Simulation summary

## Mg3AlBS6 (Pmn21)
PET-MAD-S 1.6 (machine-learned potential) results
formation energy from the elements: -1.32 eV/atom

## WTiMoS₆ (P3m1)
optB88-vdW results
formation energy from the elements: -1.13 eV/atom

## ScInO3 (R-3)
DFT-PBEsol results
remark: doubtful: it includes the strain energy of another functional's geometry
formation energy from the elements: -2.62 eV/atom

## NaLi₅CdCl₈ (Immm)
PBE+D3(BJ) results
remark: doubtful: it includes the strain energy of another functional's geometry
formation energy from the elements: -1.79 eV/atom

## YBiI₆ (R3)
DFT (LDA) results
remark: doubtful: it includes the strain energy of another functional's geometry
formation energy from the elements: -1.32 eV/atom

## BiSbTe₃ (R3m), ultrathin sheet, 1L
SevenNet-0+D3(BJ) (machine-learned potential) results
formation energy from the elements: -0.11 eV/atom

## HfSnS₂Se₂ (P2/m), ultrathin sheet, 1L
rev-vdW-DF2 results
formation energy from the elements: -0.86 eV/atom

## PdNiGe2 (P21/m)
PET-OMat-S (machine-learned potential) results
formation energy from the elements: -0.35 eV/atom

## ordered Ga₀.₆Al₀.₄P (Cm)
PET-OMAD-S (machine-learned potential) results
formation energy from the elements: -0.47 eV/atom

## NaCuHf2Se5 (Cmcm)
MACE-MPA-0+D3(BJ) (machine-learned potential) results
formation energy from the elements: -1.19 eV/atom

## Ga₂Al₂As₃P (Fmm2)
DFT-PBE results
formation energy from the elements: -0.44 eV/atom

## NaBiS₂ (sodium bismuth sulfide) (I4₁/amd)
SevenNet-l3i5 (machine-learned potential) results
formation energy from the elements: -0.73 eV/atom

## Hg₆SeTe₅ (Cm)
DFT-PBEsol results
formation energy from the elements: -0.18 eV/atom

## Cd3CoSeS3 (Amm2)
PET-OMat-S (machine-learned potential) results
formation energy from the elements: -0.44 eV/atom

## ordered Sn₀.₂₅Si₀.₇₅C (P4̄3m)
DFT-PBEsol results
formation energy from the elements: 0.10 eV/atom

## BN (boron nitride) (P6̄m2)
SevenNet-0 (machine-learned potential) results
remark: doubtful: it includes the strain energy of another functional's geometry
formation energy from the elements: -1.33 eV/atom
measured: BN (hexagonal, P63/mmc): formation enthalpy = -60.7 kcal/mol, or -1.32 eV/atom (298 K, combustion calorimetry)

## Hf₃Zr₅C₂N₆ (Pm)
DFT (r2SCAN) results
formation energy from the elements: -1.80 eV/atom

## ordered Ga₀.₂Al₀.₈As (Cm)
DFT-PBEsol results
formation energy from the elements: -0.41 eV/atom

## Nb₃W₃C₅ (Cm)
PET-OMAD-S (machine-learned potential) results
formation energy from the elements: -0.31 eV/atom

## W₂MoGe₂Si₄ (Fmm2)
DFT-PBEsol results
formation energy from the elements: -0.35 eV/atom

## InGaAl₂O₆ (R3)
SevenNet-l3i5+D3(BJ) (machine-learned potential) results
formation energy from the elements: -2.40 eV/atom

## In₄TeSeS₂ (Cm)
r²SCAN+D3(BJ) results
formation energy from the elements: -0.64 eV/atom

## SrHfTaNbO₈ (Cm)
LAK results
remark: doubtful: it includes the strain energy of another functional's geometry
formation energy from the elements: -3.35 eV/atom

## Cd4SO3 (Pm-3m)
DFT (LDA) results
formation energy from the elements: -1.12 eV/atom